Calculated properties

surface reaction Ti(CH₃)Cl₃_ads + H_ads → Ti(CH₃)Cl₂_ads + HCl_ads on Si-terminated C54-TiSi₂(111)
functional: harmonic transition-state theory on rev-vdW-DF2
remark: this method missed its lab check on barriers; a pose that displaces a surface atom is lower
log10 kb (s⁻¹ per site, unit coverages) at 300 °C: 10.0

conversion of the adsorbed aluminum complex Al(acac)I2 to AlI₂* and acac* on CoAl(110) terminated by a plane of aluminum and cobalt atoms, acac: acetylacetonate
functional: harmonic transition-state theory on RPBE//rev-vdW-DF2
remark: a bond is so stretched that an adsorbate may be little more than its pieces; the program warned about an electronic state; the barrier may be far too high, as the path may not begin at the reactant's lowest pose
log10 kb (s⁻¹ per site, unit coverages) at 300 °C: 6.1

surface reaction Al(CH₃)₃(ads) + RuCl₄(ads) → Al(CH₃)₃Cl(ads) + RuCl₃(ads) on Ru(0001)
functional: harmonic transition-state theory on RPBE//rev-vdW-DF2
remark: a bond is so stretched that an adsorbate may be little more than its pieces; only an estimate, as no saddle converged
log10 kb (s⁻¹ per site, unit coverages) at 300 °C: 6.1

*MoF₃ → *MoF₂ + *F on t-MoSi₂(112) (tetragonal phase, Si-terminated)
functional: harmonic transition-state theory on RPBE//rev-vdW-DF2
remark: the surface itself rearranges; further bonds break past the saddle
log10 kb (s⁻¹ per site, unit coverages) at 300 °C: 9.0

surface dissociation step N₂(ad) → 2 N(ad) on rhodium(111) with a pre-existing oxygen coverage of 9.9 atoms per nm², in-plane cell area 1.01 nm²
functional: harmonic transition-state theory on rev-vdW-DF2
remark: this method missed its lab check on clean surfaces' barriers; the layer rearranges into a higher form than its reference, and a lower one may exist; the barrier may be too high, as the path starts above the reactants' lowest state; the search may have missed a lower arrangement of the layer
log10 kb (s⁻¹ per site, unit coverages) at 300 °C: 1.6

the reaction Ta(NH3)F5* → Ta(NH2)F5* + H* on N-terminated ε-TaN(10-11)
functional: harmonic transition-state theory on RPBE//rev-vdW-DF2
remark: a bond is so stretched that an adsorbate may be little more than its pieces; the barrier may be far too high, as the path may not begin at the reactant's lowest pose
log10 kb (s⁻¹ per site, unit coverages) at 300 °C: -1.6

the reaction MoCp(NH)* → Mo(NH)* + (Cp)* on Mo/N-terminated β-Mo2N(001)
functional: harmonic transition-state theory on r²SCAN+rVV10//rev-vdW-DF2
remark: the same calculation in rev-vdW-DF2 missed its lab check on barriers; the program warned about an electronic state; the saddle has no imaginary mode on a rigid slab; close to its periodic image, so may depend on the cell's size; a much lower path may exist; DFT didn't follow the whole path
log10 kb (s⁻¹ per site, unit coverages) at 300 °C: 8.3

elementary step SiI₄* → SiI₃* + I* on the Si-terminated (011) surface of IrSi (axes b < a < c)
functional: harmonic transition-state theory on optB88-vdW//rev-vdW-DF2
remark: the same calculation in rev-vdW-DF2 missed its lab check on barriers; it probably has a faster way to split; an earlier saddle may be higher; a reactant or product has no intact minimum
log10 kb (s⁻¹ per site, unit coverages) at 300 °C: 0.3

*Al(CH₃)₃ + *RhCl(PF₃)₂ → *Al(CH₃)₃Cl + *Rh(PF₃)₂ on the mixed Al/Rh-terminated RhAl(110) surface
functional: harmonic transition-state theory on rev-vdW-DF2
remark: this method missed its lab check on barriers; a pose with a barely broken bond is lower; only an estimate, as no saddle converged
log10 kb (s⁻¹ per site, unit coverages) at 300 °C: 7.4

NCCHO* → CHCN* + O* on Cu(111)
functional: harmonic transition-state theory on RPBE//rev-vdW-DF2
log10 kb (s⁻¹ per site, unit coverages) at 300 °C: 3.7
log10 of the reactive sticking probability at 300 °C: -19.9

reaction Mo((CH3)3CN)* → Mo* + (CH3)3CN* on Mo(110) precovered with 10.7 O per nm², in-plane cell area 1.12 nm²
functional: harmonic transition-state theory on r²SCAN+rVV10//rev-vdW-DF2
remark: the same calculation in rev-vdW-DF2 missed its lab check on clean surfaces' barriers; the layer has a lower arrangement that the search missed; the layer rearranges into a higher form than its reference, and a lower one may exist; no saddle, and the path may rise further
log10 kb (s⁻¹ per site, unit coverages) at 300 °C: 6.0

bond-breaking step that turns adsorbed AlHI₂ into adsorbed AlI₂ plus hydrogen adatom on Al/Ir-terminated IrAl(110)
functional: harmonic transition-state theory on RPBE//rev-vdW-DF2
log10 kb (s⁻¹ per site, unit coverages) at 300 °C: 10.8
log10 of the reactive sticking probability at 300 °C: 0.0